We ran r²SCAN on a neutral Mo monovacancy (next to 6 Se) in WMo3Se7Te (space group Pm, monoclinic) (24-site supercell, all Δμ = 0 relative to the elemental phases) (remark: doubtful: it includes the strain energy of another functional's geometry) and found that its E_form is 5.05 eV.

When Cu substituting for Cd in Cd3HgS4 (space group P-43m) (1 in 12) is calculated with SOGGA, the computed widest band gap in the vicinity of the Fermi level is 0.465 eV and the computed energy separation between the highest filled and lowest empty states is 0.000 eV.

When In substituting for Pb (site 2 of 2) in Cs3RbCd2Pb2 (space group Pm) (1 in 8) is calculated with SOGGA, the computed energy separation between the highest filled and lowest empty states is 0.062 eV.

When a (110) slab of Ca2ZnO3 (space group Cmc2_1, orthorhombic) (11.2 Å slab) is calculated with r²SCAN (remark: doubtful: the cells may differ in a second way, such as a distortion that only some of them made, so their differences needn't come from the stated change), the conduction band minimum below the vacuum level is 1.32 eV.

We ran BLYP on Sb replacing Sn in SnC (tin monocarbide) (space group R-3m, rhombohedral) (1 in every 14 substituted) and found that its electronic DOS in a window of about ±0.4 eV centered on the Fermi energy is 0.224 states/eV per atom.

When In replacing Sb in chalcostibite copper antimony disulphide (1 in every 8 substituted) is calculated with HSE06, the computed widest band gap in the vicinity of the Fermi level is 1.139 eV and the computed energy separation between the highest filled and lowest empty states is 1.139 eV. In the lab, undoped CuSbS2 (Pnma) shows a band gap of 1.5 eV.

We ran r²SCAN on a (100) slab of WMnNi2 (space group I4/mmm, tetragonal) (5.3 Å slab) and found that its magnetic moment per atom is 0.76 μ_B/atom.

We ran PBEsol on the (110) surface of CaPtAl4 (space group Cmcm) (12.1 Å film) and found that its computed E_g is 0.00 eV.